DFT results

crystal & system & method & remark & result \\
\hline
C$_2$H$_4$(ads) on bare α-phase Al$_2$O$_3$(0001) & molecular adsorption, coverage 0.73 nm⁻² & r2SCAN+rVV10 & - & shortest adsorbate–surface C–Al distance 2.39 Å; largest change in C–C bond distance upon adsorption 0.015 Å; largest Δd(C-H) on adsorption 0.004 Å \\
Si(CH$_3$)(CHCH$_2$) adsorbed on the Al-terminated θ-CuAl$_2$(001) surface & - & rev-vdW-DF2 & - & shortest C-Al distance (adsorbate C, surface Al) 2.00 Å; shortest Si-Al distance (adsorbate Si, surface Al) 2.46 Å; d_C–C of the adsorbed species 1.54 Å; maximum C-Si bond length within the adsorbate 1.90 Å \\
cyclo[CCCHCHCH] adsorbed on Al-terminated RuAl(100) precovered with 5.6 Cl per nm² & 1.07 nm² surface supercell & rev-vdW-DF2 & the layer rearranges into a higher form than its reference, and a lower one may exist; the search may have missed a lower arrangement of the layer & shortest C-Al distance (adsorbate C, surface Al) 1.97 Å; maximum C–C bond distance in the adsorbate 1.46 Å; C–H bond distance in the adsorbate 1.09 Å \\
CH2NCH2CH2N adsorbed on Al/Ni-terminated NiAl(110) & - & rev-vdW-DF2 & - & shortest C-Al distance (adsorbate C, surface Al) 2.03 Å; shortest N-Al distance (adsorbate N, surface Al) 1.90 Å; shortest N-Ni distance (adsorbate N, surface Ni) 1.99 Å; maximum C-N bond length within the adsorbate 1.48 Å; d_C–C of the adsorbed species 1.53 Å \\